r²SCAN+rVV10 run on fluorinated bixbyite Y2O3(111), with 3.1 F per nm², top Y atom (originally bonded to 3 O and 3 F) carrying 1 py (py = pyridine), 1.94 nm² cell (remark: a state may be metastable) finished: Y Bader charge = 2.26 e, overall QTAIM (Bader) charge of the ligands = 0.04 e, outward relaxation of the Y atom = 0.18 angstrom, bond length from the Y atom to its nearest bonded surface atom = 2.22 angstrom, remaining surface coordination of the Y atom, ligands excluded = 6